GaP, hydrogen-zinc pair (H_i–Zn_Ga), charge -1, spin 1/2, about Cs symmetry, nucleus: P with 1 H at 1.51 Å, 3 Ga at 2.34 to 2.58 Å and 1 Zn at 2.42 Å, 2.58 Å from the atom with the most spin | PBEsol on HSE06 geometries (remark: this charge is never the stable one; the isotropic part lacks core polarization; in a test radical the isotropic part was over 25% off the all-electron value) | isotropic ³¹P hyperfine coupling constant: 362 MHz | b(³¹P) (A∥ = a + 2b): -12.1 MHz